First-principles data

formula  symmetry  method  remark  formation energy per atom [eV per atom]
tetragonal Cs₂KZrOF₅  I4mm  r2SCAN+rVV10  -  -3.4
trigonal Hf₃VAl₂C₂  P3m1  optB88-vdW  doubtful: it includes the strain energy of another functional's geometry  -0.7
rhombohedral ScZn₃InO₆  R3m  DFT (LDA)  doubtful: it includes the strain energy of another functional's geometry  -2.2
rhombohedral ordered Ge₀.₃₇₅Si₀.₆₂₅  R3m  hybrid DFT (HSE06)  -  0.0
tetragonal Na₂MgGeTe₄  I4̄  DFT (r2SCAN)  doubtful: it relaxed to a cell whose proportions differ from the given one's by over 8%  -0.7
Zr4TiMoN6  P3m1  DFT (r2SCAN)  -  -1.6
tetragonal SrPd₂SnP  I4mm  r2SCAN-L  -  -0.7
triclinic In₂BAlSb₂P₂  P1  DFT-PBEsol  -  -0.1
monoclinic KAgBiCl₆  C2  MS1  doubtful: it includes the strain energy of another functional's geometry  -1.0
hexagonal Zr₃Cu₄Si₂  P6̄2m  r2SCAN+D3(BJ)  -  -0.6
BeZn2S3  Imm2  r2SCAN+D3(BJ)-ATM  -  -1.1
orthorhombic Mo₂CoB₂  Immm  hybrid DFT (HSE06)  doubtful: it includes the strain energy of another functional's geometry  -0.4
monoclinic cobalt(II) pyrophosphate (Co₂P₂O₇)  C2/m  DFT-PBEsol  -  -1.7
tetragonal Sr₂FeO₂F₂  I4/mmm  DFT (r2SCAN)  -  -3.1
RbNa2CuO2  I4/mmm  DFT (r2SCAN)  -  -1.2
tetragonal CdIn₂SnAs₄  I4̄2m  DFT (r2SCAN)  -  -0.3